Crystal & Case & Functional & Remark & Infrared intensity (per cell, field normal to the surface) [km/mol] \\
\hline
α-cristobalite SiO$_2$(101) slab bearing 4.9 single silanols (≡Si-OH) per square nanometer of surface & band of the bend of OH bonded to Si (the 3rd highest in wavenumber of 3 such; 3 modes per cell) at the reacting site after the step O-H* + Hf(OMe)4 → O-Hf(OMe)3* + MeOH, cell area 1.6 nm² & PBEsol & not checked against measurements; the product may have lower forms & 32 \\
H-passivated Si(100)-2×1 surface made up of H–Si–Si–H dimers & band of the wag of CH2 bonded to C and N (mixed with the umbrella of CH3 bonded to C; 3 modes per cell) at the reacting site after the step Si-H* + Hf(NEtMe)4 → Si-Hf(NEtMe)3* + HNEtMe, cell area 1.2 nm² & rev-vdW-DF2 & not checked against measurements; the product may have lower forms & 4.7 \\